First-principles data

Calculations on an N dangling bond (backed by two Si and one Ga) near the interface of Si3N4 on the polar faces of GaN (1.1 Å into the amorphous Si3N4 from interface 1, the Ga face, (0001), of GaN against Si3N4, Fermi level at the VBM of GaN, against H2 molecules) with HSE06 (remark: one site in one model; not checked against measurements) yield a ΔEf (q = +1) from the H-terminated site of 0.63 eV, a ΔEf (q = 0) from the H-terminated site of 1.93 eV and a ΔEf (q = -1) from the H-terminated site of 3.47 eV.
Calculations on MoO2Cl2 adsorbed on a full inhibitor layer of hexamethyldisilazane (bound by SiMe3(NHSiMe3) → SiC3H10N* + SiC3H9*; 1.3 per nm²) on clean molybdenum (110) surface (1.54 nm² surface unit cell) with r2SCAN+rVV10 (remark: not checked against measurements; the adsorbed precursor is ionized, so this holds only at about one per cell) yield a ΔE_ads for the molecularly adsorbed state (negative = stable) of -0.61 eV.
Calculations on monoclinic P21/c Hf0.5Zr0.5O2 (εxx = εyy = +2% referred to the polar phase's (101) plane, this phase's own lowest-energy orientation, one SQS realization, Hf16Zr16O64) with HSE06 on r2SCAN+rVV10 geometries (remark: not checked against measurements) yield a calculated E_gap of 5.77 eV.
With HSE06 on r2SCAN geometries, we obtain for an O atom (bonded to 2 In and 1 Ga; 3.55 Å from the defect) at interstitial H (charge -1; as a hydroxyl; nearest metals Ga at 2.3 Å, Zn at 2.5 Å, Ga at 2.7 Å, Ga at 2.8 Å and Zn at 3.0 Å) in InGaZnO4 in a low-density amorphous state at 4.75 g/cm³ (remark: such values missed their lab check; a learned potential made the glass; it may ionize in a larger cell; metals trap two of the electrons, and in HSE06 such forms are almost never as stable as charge +1; includes a lasting rearrangement of the glass) a ¹⁷O NMR quadrupolar coupling parameter C_Q of 5.50 MHz.